crystal	space group	case	theory	result
TlTaSe3	Pnma	-	DFT-r2SCAN	formation energy -0.77 eV per atom
AsRhS (001)	#198	14.4 Å thick film	DFT-r2SCAN	surface energy 1.22 J/m²
HfMoSi4 (110)	#123	9.1 Å thick film	DFT-HSE06	work function 4.20 eV
Na3Cu3P2Se2S6	P1	-	DFT-r2SCAN	formation energy -0.66 eV per atom